DFT results

HSE06 gives a Mg–Be defect pair (Mg(Al)–Be(Al)) in wurtzite AlN (charge 0, spin 1, about C1 symmetry, nucleus: Be with 3 N at 1.68 to 1.70 Å, part of the defect, 2.58 Å from the atom with the most spin) a ⁹Be Fermi contact parameter of 3.47 MHz, an axial component b of the beryllium-9 hyperfine tensor (A∥ = A_iso + 2b) of -0.43 MHz, a beryllium-9 nuclear quadrupole coupling constant (NQCC) of 2.03 MHz, a nuclear quadrupole coupling asymmetry η of 0.32, a local spin population from Voronoi analysis of 0.005 electrons and a site-projected net spin of s character (PAW sphere) of -0.005 electrons.